Simulation summary

At the GGA-PBE level, the BaMnCoAs2(100) surface (space group I-4m2) (6.0 Å film) shows a work function of 3.11 eV.

According to r²SCAN+rVV10, the L12 Pt3Zn(111) surface (space group Pm-3m) (8.9 Å film) has a work function of 5.31 eV.

According to GGA-PBE, the (100) surface of D022 TaAl3 (space group I4/mmm) (9.7 Å film) has a work function of 4.37 eV. As measured, TaAl3 (phase not stated) has a work function of 3 eV (1500 K, approximate).

At the LDA level, the (100) surface of CaBe2Ge2 (space group P4/nmm) (8.1 Å film) shows a work function of 3.97 eV.

According to GGA-PBEsol, the MnS2(001) surface (space group Pa-3) (8.2 Å film) (remark: doubtful) has a work function of 4.74 eV.

At the r²SCAN level, a neutral Ga vacancy in a sheet of GaSe (36-atom cell) shows a work function of 5.85 eV.

According to GGA-PBEsol, the Si2CGe(11-20) surface (space group P3m1) (8.5 Å film) has a work function of 4.37 eV.

At the GGA-PBE level, the TiW(010) surface (space group Cmmm) (11.4 Å film) shows a work function of 4.58 eV.